DFT results

r²SCAN gives niobium monoselenide (P6_3/mmc) a crystallographic density Dx of 8.013 g/cm3, a nearest-neighbor distance averaged over all atoms of 2.641 angstrom, a length of lattice vector a of 3.431 angstrom, a cell length c of 6.987 angstrom and a ⟨dNN⟩ (Se site, 6-fold coordination) of 2.641 angstrom.

r²SCAN gives Al2 Mo1 Ti3 (P4/mmm) a crystallographic density Dx of 5.051 g/cm3, a nearest-neighbor distance averaged over all atoms of 2.739 angstrom, a length of lattice vector a of 3.225 angstrom, a cell length c of 9.274 angstrom and a ⟨dNN⟩ (Mo site, 14-fold coordination) of 2.893 angstrom.

r²SCAN gives Ge4 W3 (I4/mmm) a crystallographic density Dx of 13.22 g/cm3, a nearest-neighbor distance averaged over all atoms of 2.648 angstrom, a length of lattice vector a of 3.282 angstrom, a cell length c of 19.64 angstrom and a mean first-shell distance at the Ge site of 2.818 angstrom.

HSE06 gives Ca1 Cs1 Fe1 H6 Rb1 (P3m1) a crystallographic density Dx of 2.847 g/cm3, a nearest-neighbor distance averaged over all atoms of 1.971 angstrom, a length of lattice vector a of 6.287 angstrom, a cell length c of 5.458 angstrom and a ⟨dNN⟩ (Ca site, 6-fold coordination) of 2.239 angstrom.